trigonal NbTa₂Ge₃ (space group P3̄m1) was studied in GGA-PBEsol, where its density of states within about 0.2 eV of the Fermi level equals 0.652 states/eV per atom, its shear modulus (Hill average) equals 67.73 GPa, its Young's modulus (Hill average) equals 178.3 GPa, its elastic constant C11 equals 252.3 GPa, its elastic constant C12 equals 91.66 GPa and its elastic constant C13 equals 141.9 GPa.

Within LDA+U, cubic CoLi₄F₇ (space group F4̄3m) (+1.5% biaxial strain in the (001) plane) is found to have a largest spin moment on one atom of 3.249 μB.